According to RPBE, InGaN$_{2}$ (space group #115) has a Γ-point frequency of the computational cell's topmost phonon branch of 568.1 cm⁻¹. At the PET-MAD-S 1.6 (machine-learned potential) level, an ultrathin sheet of Mo$_{2}$WSe$_{3}$Te$_{3}$ shows a Γ-point frequency of the computational cell's topmost phonon branch of 304.6 cm⁻¹. According to MACE-MPA-0 (machine-learned potential), ZrGe2O6 (space group C222) has a Γ-point frequency of the computational cell's topmost phonon branch of 871.1 cm⁻¹. At the DFT-PBEsol level, AlIn$_{5}$N$_{6}$ (space group #157) shows a Γ-point frequency of the computational cell's topmost phonon branch of 655.1 cm⁻¹ and an enthalpy of mixing ΔH$_{mix}$ from the P63mc end members AlN and InN of 17.11 meV atom⁻¹. At the DFT-PBEsol level, Ag2BrCl (space group P4/mmm) shows a Γ-point frequency of the computational cell's topmost phonon branch of 161.7 cm⁻¹ and an enthalpy of mixing ΔH$_{mix}$ from the Fm$\bar{3}$m end members AgCl and AgBr of 5.818 meV atom⁻¹. At the PET-OMat-S (machine-learned potential) level, an ultrathin sheet of Al$_{3}$BN$_{4}$ shows a Γ-point frequency of the computational cell's topmost phonon branch of 1026 cm⁻¹. According to MACE-MPA-0+D3(BJ) (machine-learned potential), Na$_{3}$AgC$_{2}$O$_{6}$ (space group #187) has a Γ-point frequency of the computational cell's topmost phonon branch of 1399 cm⁻¹. According to DFT-PBE, B1 NaF has a Γ-point frequency of the computational cell's topmost phonon branch of 277.0 cm⁻¹. According to SevenNet-l3i5 (machine-learned potential), Ta$_{2}$WVO$_{8}$ (space group #10) (remark: doubtful: it relaxed to a cell whose proportions differ from the given one's by over 8%) has a Γ-point frequency of the computational cell's topmost phonon branch of 740.5 cm⁻¹. At the PBE+D3(BJ) level, AsI$_{3}$ (space group #148) shows a Γ-point frequency of the computational cell's topmost phonon branch of 198.5 cm⁻¹. At the PET-OMAD-S (machine-learned potential) level, Al$_{2}$SbP (space group #115) shows a Γ-point frequency of the computational cell's topmost phonon branch of 385.2 cm⁻¹ and an enthalpy of mixing ΔH$_{mix}$ from the F$\bar{4}$3m end members AlSb and AlP of 58.87 meV atom⁻¹. According to DFT-PBE, AlBP$_{2}$ (space group #8) has a Γ-point frequency of the computational cell's topmost phonon branch of 711.6 cm⁻¹ and an enthalpy of mixing ΔH$_{mix}$ from the P63mc end members BP and AlP of 166.4 meV atom⁻¹. According to MACE-MPA-0 (machine-learned potential), Ba$_{3}$SrSn$_{4}$O$_{12}$ (space group #111) has a Γ-point frequency of the computational cell's topmost phonon branch of 694.4 cm⁻¹. At the DFT (LDA) level, SiC (space group #44) shows a Γ-point frequency of the computational cell's topmost phonon branch of 932.3 cm⁻¹. According to DFT (LDA), ZnCd$_{2}$Hg$_{3}$S$_{3}$Te$_{3}$ (space group #8) has a Γ-point frequency of the computational cell's topmost phonon branch of 302.4 cm⁻¹. According to PET-OMat-S (machine-learned potential), W5Au3 (space group Im-3m) has a Γ-point frequency of the computational cell's topmost phonon branch of 179.9 cm⁻¹.